DFT results

| Crystal | System | Method | Remark | Result |
|---|---|---|---|---|
| c-boron arsenide | nickel replacing boron | r²SCAN with HSE06 band edges | this method missed its lab check | highest stable charge state 1 e |
| zinc blende SiGe | boron replacing germanium complexed with hydrogen in an interstitial position, atomically ordered alloy, C_3v-symmetric defect with q = 0 | HSE06 at r²SCAN's lattice | - | length of the H–B bond at the defect center in a supercell of 64 lattice sites with single-k-point sampling 1.342 Å |